TaMo5 [Cmmm] (-1% biaxial strain in the (001) plane) was studied in PBE, where its energy relative to the unstrained cell equals 5.341 meV/atom and its mean in-plane stress, positive in tension equals -5.128 GPa.
SnSi3 [P-3m1] (-1.5% biaxial strain in the (10-10) plane, other dimensions held) was studied in PET-OMat-S (machine-learned potential), where its energy relative to the unstrained cell equals 6.062 meV/atom and its mean in-plane stress, positive in tension equals -2.747 GPa.
α-cristobalite SiO2 [P41212] (+2.4% equibiaxial strain in (001), other strain components zero) was studied in PBE, where its energy relative to the unstrained cell equals 2.505 meV/atom and its mean in-plane stress, positive in tension equals 1.302 GPa.
Within PET-OMat-S (machine-learned potential), TaWC2 [R-3m] (+3.6% [0001] uniaxial strain) is found to have an energy relative to the unstrained cell of 15.92 meV/atom and a uniaxial stress, positive in tension of 12.68 GPa.
Au7Cu3 [C2] (+3% biaxial strain parallel to (100)) was studied in PBE (remark: doubtful), where its energy relative to the unstrained cell equals 8.410 meV/atom.
Within LDA, SnSi2Ge3 [I-4m2] (+0.75% biaxial strain parallel to (001)) is found to have an energy relative to the unstrained cell of 1.014 meV/atom and a mean in-plane stress, positive in tension of 0.949 GPa.
HfPtS4 [P2/m] (-2% biaxial strain parallel to (100)) was studied in PET-MAD-S 1.6+D3(BJ) (machine-learned potential), where its energy relative to the unstrained cell equals 6.882 meV/atom and its mean in-plane stress, positive in tension equals -2.682 GPa.
A nanosheet of BN (under an in-plane biaxial strain of +2%) was studied in r2SCAN, where its energy relative to the unstrained cell equals 23.32 meV/atom and its mean in-plane stress, positive in tension equals 6.719 N/m.
Within PBE, ZnSnPAs [I212121] (-3% biaxial strain in the (001) plane) is found to have an energy relative to the unstrained cell of 13.88 meV/atom and a mean in-plane stress, positive in tension of -3.064 GPa.
InN [F-43m] (+2% biaxial strain in the (111) plane) was studied in PBE, where its energy relative to the unstrained cell equals 9.225 meV/atom and its mean in-plane stress, positive in tension equals 4.804 GPa.
Within PBEsol, a nanosheet of TiSn2S3Se3 (uniaxial strain ε_xx = +0.5%, x ∥ shortest lattice vector) is found to have an energy relative to the unstrained cell of 0.132 meV/atom and a uniaxial stress, positive in tension of 0.265 N/m.
HfTi2VO8 [Pmmm] (sheared by +1.8% between the [010] and [001] axes) was studied in CHGNet 0.3.0 (machine-learned potential), where its energy relative to the unstrained cell equals 0.395 meV/atom and its shear stress equals 0.631 GPa.
Within Stillinger-Weber (force field), Cd2ZnSe3 [I-4m2] (+3% equibiaxial strain in (001), other strain components zero) is found to have an energy relative to the unstrained cell of 18.90 meV/atom and a mean in-plane stress, positive in tension of 3.697 GPa.
NaCl-type SnSe (-1% biaxial strain parallel to (001)) was studied in PBEsol, where its energy relative to the unstrained cell equals 3.078 meV/atom and its mean in-plane stress, positive in tension equals -1.690 GPa.
Within r2SCAN, ordered Nb0.5Ta0.5W [P2/m] (-1.6% biaxial strain parallel to (001)) (remark: doubtful) is found to have an energy relative to the unstrained cell of 7.241 meV/atom.
Within PBE+D3(BJ), AsF5 [I4/m] (+1.6% biaxial strain parallel to (001)) is found to have an energy relative to the unstrained cell of -0.786 meV/atom and a mean in-plane stress, positive in tension of 0.290 GPa.
CdHgZn3Te5 [Cm] (+3% uniaxial strain along [001]) was studied in PET-OMat-S (machine-learned potential), where its energy relative to the unstrained cell equals 2.786 meV/atom and its uniaxial stress, positive in tension equals 0.964 GPa.
ordered Hf0.75Zr0.25O2 [Pmm2] (+1.6% biaxial strain parallel to (001)) was studied in PET-OMat-S (machine-learned potential), where its energy relative to the unstrained cell equals 9.918 meV/atom and its mean in-plane stress, positive in tension equals 8.520 GPa.
ordered Ge0.25Si0.75 [Cmcm] (+4.5% [001] uniaxial strain) was studied in MACE-MPA-0 (machine-learned potential), where its energy relative to the unstrained cell equals 15.18 meV/atom and its uniaxial stress, positive in tension equals 5.008 GPa.
Within PET-OMAD-S (machine-learned potential), HfZr2TaN4 [P3m1] (-0.5% biaxial strain parallel to (0001)) is found to have an energy relative to the unstrained cell of 0.998 meV/atom and a mean in-plane stress, positive in tension of -2.712 GPa.
Within PBE+D3(BJ), ordered Hf0.5Zr0.5Se2 [P-3m1] (+2.25% equibiaxial strain in (0001), other strain components zero) is found to have an energy relative to the unstrained cell of 10.18 meV/atom and a mean in-plane stress, positive in tension of 2.899 GPa.
Within PBE, ordered Ge0.75Si0.25O2 [P2] (sheared by +1.5% between the [001] and [010] axes) is found to have an energy relative to the unstrained cell of 0.839 meV/atom and a shear stress of 2.014 GPa.
Within PET-MAD-S 1.6 (machine-learned potential), GeO2 [I-4m2] (+1% biaxial strain parallel to (100)) is found to have an energy relative to the unstrained cell of 0.679 meV/atom and a mean in-plane stress, positive in tension of 0.429 GPa.
Within GFN1-xTB (tight binding), 8H-SiC [P63mc] (+2% biaxial strain in the (0001) plane) is found to have an energy relative to the unstrained cell of 13.35 meV/atom and a mean in-plane stress, positive in tension of 9.178 GPa.
Cu2O [Pn-3m] (+2.4% equibiaxial strain in (001), other strain components zero) was studied in rigid-ion Morse (force field), where its energy relative to the unstrained cell equals 9.394 meV/atom and its mean in-plane stress, positive in tension equals 4.520 GPa.
Within PBEsol, Cd5Zn3SSe7 [R3m] (-2.4% biaxial strain in the (0001) plane) is found to have an energy relative to the unstrained cell of 9.550 meV/atom and a mean in-plane stress, positive in tension of -2.381 GPa.
A nanosheet of GeSSe (under an in-plane biaxial strain of -0.8%) was studied in PET-OMat-S (machine-learned potential), where its energy relative to the unstrained cell equals 1.313 meV/atom and its mean in-plane stress, positive in tension equals -0.743 N/m.
Within PET-OMAD-S (machine-learned potential), a nanosheet of Pt3S3Te2Se (under an in-plane biaxial strain of +2%) is found to have an energy relative to the unstrained cell of 6.828 meV/atom and a mean in-plane stress, positive in tension of 1.335 N/m.
ordered In0.375Ga0.375Al0.25N [Cm] (-1.5% biaxial strain parallel to (100)) was studied in GFN1-xTB (tight binding), where its energy relative to the unstrained cell equals 3.498 meV/atom and its mean in-plane stress, positive in tension equals -2.668 GPa.
CdPbSSe [R3m] (+0.8% biaxial strain parallel to (0001)) was studied in PBE, where its energy relative to the unstrained cell equals 0.800 meV/atom and its mean in-plane stress, positive in tension equals 0.674 GPa.
Within MACE-MPA-0 (machine-learned potential), Ga3AlP3As [Cm] (+1.5% biaxial strain in the (010) plane) is found to have an energy relative to the unstrained cell of 4.811 meV/atom and a mean in-plane stress, positive in tension of 2.363 GPa.
Within PBEsol, NiAs-type SnCu (-4.5% [0001] uniaxial strain) (remark: doubtful) is found to have an energy relative to the unstrained cell of 19.16 meV/atom.